Calculated properties

Q: What does GGA-PBE give for Sc8YInN10 [P-1]?
A: The harmonic mean of the directional hole effective masses is 0.412 m₀.

Q: What does PBEsol+D3(BJ) give for Ga5AlN6 [P3m1]?
A: The harmonic mean of the directional hole effective masses is 0.514 m₀.

Q: What does GGA-PBEsol give for Zn3Sc2O6 [R3m]?
A: The harmonic mean of the directional hole effective masses is 1.012 m₀.

Task: estimate the PBE+D3(BJ) result for Sb2SSeI2 [Pmn21] (under biaxial strain of -1% in the (001) plane).
Answer: harmonic mean of the directional hole effective masses 1.016 m₀, energy relative to the unstrained structure 0.906 meV/atom and direction-averaged in-plane stress σip (positive for tension) -0.471 GPa

Q: What does optB88-vdW give for ordered W0.5Mo0.5O2 [P-6m2] (under biaxial strain of -1% in the (0001) plane)?
A: The harmonic mean of the directional hole effective masses is 0.504 m₀, the energy relative to the unstrained structure is 4.859 meV/atom and the direction-averaged in-plane stress σip (positive for tension) is -6.993 GPa.

Task: estimate the GGA-PBEsol result for ordered In0.75Ga0.25P [Pmm2] (under biaxial strain of +1.5% in the (001) plane).
Answer: harmonic mean of the directional hole effective masses 0.134 m₀, energy relative to the unstrained structure 3.141 meV/atom and direction-averaged in-plane stress σip (positive for tension) 1.405 GPa

Task: estimate the r²SCAN result for Sn6C5Ge [P31m].
Answer: harmonic mean of the directional hole effective masses 0.151 m₀

Task: estimate the mBJ result for LaLuAl2O6 [P-3m1].
Answer: harmonic mean of the directional hole effective masses 3.106 m₀

Task: estimate the GGA-PBEsol result for CdPbSTe [P3m1].
Answer: harmonic mean of the directional hole effective masses 0.391 m₀

Task: estimate the GGA-PBE result for SnSiO4 [P21] (+0.5% biaxial strain in the (010) plane) (remark: doubtful).
Answer: harmonic mean of the directional hole effective masses 4.395 m₀

Q: What does GGA-PBE give for ordered Ba0.5Sr0.5FCl [Imma] (under uniaxial strain of -1% in the [010] direction)?
A: The harmonic mean of the directional hole effective masses is 1.863 m₀, the energy relative to the unstrained structure is 0.420 meV/atom and the uniaxial stress σ (positive in tension) is -0.514 GPa.

Task: estimate the GLLB-SC result for CsKAgBiBr6 [F-43m] (under biaxial strain of +2.25% in the (110) plane).
Answer: harmonic mean of the directional hole effective masses 0.392 m₀

Task: estimate the r²SCAN result for YSc2N3 [P21/m].
Answer: harmonic mean of the directional hole effective masses 0.360 m₀ and relative energy E_rel (reference: P2/m ordering) -17.25 meV/atom

Q: What does rev-vdW-DF2 give for PbZrO3 [P4mm] (under biaxial strain of +2% in the (001) plane)?
A: The harmonic mean of the directional hole effective masses is 0.594 m₀.

Task: estimate the GGA-PBEsol result for Ga2Al2AsSb3 [R3m] (-0.75% uniaxial strain along [0001]).
Answer: harmonic mean of the directional hole effective masses 0.096 m₀, energy relative to the unstrained structure 0.479 meV/atom and uniaxial stress σ (positive in tension) -0.751 GPa

Q: What does GGA-PBE give for ordered In0.5Ga0.5N [P3m1]?
A: The harmonic mean of the directional hole effective masses is 0.157 m₀.

Task: estimate the GGA-PBE result for MgCdZn2O4 [Pm] (+1.6% biaxial strain in the (001) plane).
Answer: harmonic mean of the directional hole effective masses 0.523 m₀, energy relative to the unstrained structure 3.132 meV/atom and direction-averaged in-plane stress σip (positive for tension) 2.460 GPa

Task: estimate the mBJ result for Pb2ZrSnO6 [P4mm].
Answer: harmonic mean of the directional hole effective masses 0.989 m₀

Q: What does DFT-LDA give for ordered NaBr0.75Cl0.25 [Pm-3m] (+2% biaxial strain in (001), no Poisson relaxation)?
A: The harmonic mean of the directional hole effective masses is 0.944 m₀, the energy relative to the unstrained structure is 3.536 meV/atom and the direction-averaged in-plane stress σip (positive for tension) is 1.240 GPa.

Q: What does r²SCAN give for ScAlNb2O8 [Cm] (remark: doubtful)?
A: The harmonic mean of the directional hole effective masses is 4.758 m₀.

Task: estimate the GGA-PBEsol result for TiWO5 [I4mm] (remark: doubtful).
Answer: harmonic mean of the directional hole effective masses 1.400 m₀

Task: estimate the GLLB-SC result for AlPO4 [I-4] (-2.25% biaxial strain in the (001) plane, other dimensions held) (remark: doubtful).
Answer: harmonic mean of the directional hole effective masses 6.070 m₀

Task: estimate the revPBE+D3(BJ) result for LaLuO3 [R-3c] (at 12 GPa).
Answer: harmonic mean of the directional hole effective masses 0.959 m₀

Q: What does AM05 give for Si5GeN8 [Pm] (-1.6% biaxial strain in the (100) plane)?
A: The harmonic mean of the directional hole effective masses is 1.066 m₀.

Task: estimate the PBE+D3(BJ) result for ordered AlSe0.75S0.25 [P3m1] (under biaxial strain of +1.5% in the (0001) plane).
Answer: harmonic mean of the directional hole effective masses 0.446 m₀, energy relative to the unstrained structure 3.721 meV/atom and direction-averaged in-plane stress σip (positive for tension) 1.681 GPa

Q: What does GGA-PBE give for In4Ga3P7 [R3m]?
A: The harmonic mean of the directional hole effective masses is 0.140 m₀.

Task: estimate the GGA-PBEsol result for BaPbSn2O6 [I4mm] (remark: doubtful).
Answer: harmonic mean of the directional hole effective masses 1.184 m₀

Q: What does revPBE give for AlScO3 [Pm-3m]?
A: The harmonic mean of the directional hole effective masses is 0.658 m₀, the G_Hill is 124.5 GPa, the Hill-averaged Young's modulus is 307.0 GPa, the elastic modulus C11 is 363.8 GPa and the elastic modulus C12 is 105.3 GPa.
Experiment gives AlScO3 (perovskite, Pnma) a shear modulus of 140 GPa (isotropic aggregate value).

Task: estimate the PBE+D3(BJ) result for Ga4TeSe2S [R3m].
Answer: harmonic mean of the directional hole effective masses 0.338 m₀

Q: What does GGA-PBE give for ordered W0.5Mo0.5O3 [Amm2] (remark: doubtful)?
A: The harmonic mean of the directional hole effective masses is 1.773 m₀.

Task: estimate the GGA-PBE result for ordered CsSn0.5Ge0.5I3 [P4/m].
Answer: harmonic mean of the directional hole effective masses 0.079 m₀

Task: estimate the r²SCAN result for Pb3WO5BrCl [Cmcm] (-1% biaxial strain in the (010) plane).
Answer: harmonic mean of the directional hole effective masses 0.803 m₀, energy relative to the unstrained structure 1.199 meV/atom and direction-averaged in-plane stress σip (positive for tension) -1.002 GPa